DFT results

At the r2SCAN on HSE06 geometries level, a vacancy of Si next to interstitial O in 4H-SiC in P63mc (4H polytype, charge +1, spin 1/2, on the hexagonal site of Si, about Cs symmetry, nucleus: Si with 4 C at 1.88 to 1.89 Å, 4.59 Å from the atom with the most spin) (remark: a lower, rearranged state exists) shows a Voronoi spin population of the atom of 0.007 electrons.